Crystal & Symmetry & System & Functional & Remark & Result \\
\hline
monoclinic AlYO$_{3}$ & #11 & - & DFT-r2SCAN & without LO-TO splitting & maximum zone-center phonon frequency (no LO-TO splitting) 758 cm-1 \\
tetragonal TaTiRu$_{4}$Rh$_{2}$ & #123 & - & DFT (LDA) & - & calculated VBM–CBM gap 0.0 eV \\
Ta3NbAsSb3 & Cm & - & DFT-r2SCAN & - & density of states within about 0.2 eV of the Fermi energy 0.229 states/eV per atom \\
MgHg2S3 & Cc & +3.6% uniaxial strain along [010], other dimensions held & B3PW91 & - & calculated VBM–CBM gap 1.8 eV \\
triclinic Bi$_{4}$Al$_{3}$GaO$_{12}$ & #2 & - & B3LYP & - & cell volume per atom 11 Å3/atom \\
tetragonal SrMgZnGa$_{2}$ & #119 & - & HISS & - & lowest zone-center optical phonon frequency (negative if imaginary) 96.82 cm-1 \\
tetragonal Hf$_{2}$Zr$_{2}$O & #123 & - & MACE-MPA-0 (machine-learned potential) & - & lowest zone-center optical phonon frequency (negative if imaginary) 65.37 cm-1 \\
monoclinic Na$_{4}$GaI$_{3}$Cl$_{2}$ & #8 & - & DFT-PBEsol & - & cell volume per atom 29 Å3/atom \\
tetragonal K$_{2}$AgNbO$_{4}$ & #82 & in the K$_{2}$NaNbO$_{4}$ lattice & DFT-HSE06 & - & calculated VBM–CBM gap 3.8 eV \\
cubic Zn$_{2}$Ge & #225 & - & HISS & without LO-TO splitting & maximum zone-center phonon frequency (no LO-TO splitting) 161 cm-1 \\
tetragonal Al$_{3}$NAs$_{2}$ & #119 & uniaxial [110] strain of +1.5% & WC & - & calculated VBM–CBM gap 0.3 eV \\
rhombohedral Mg$_{2}$In$_{2}$O$_{5}$ & #160 & uniaxial [0001] strain of +3% & r2SCAN+D3(BJ) & - & calculated VBM–CBM gap 2.0 eV \\
triclinic BaSrTaNbO$_{7}$ & #1 & - & DSH+SOC & - & calculated VBM–CBM gap 7.6 eV \\
monoclinic InB$_{3}$Sb$_{2}$As$_{2}$ & #8 & - & rev-vdW-DF2 & - & density of states within about 0.2 eV of the Fermi energy 0.170 states/eV per atom \\
orthorhombic In$_{2}$Ga$_{4}$AlP$_{7}$ & #44 & - & DFT-PBEsol & - & calculated VBM–CBM gap 1.3 eV \\
tetragonal Sr$_{2}$SiO$_{4}$ & #139 & - & AM05 & - & calculated VBM–CBM gap 4.2 eV \\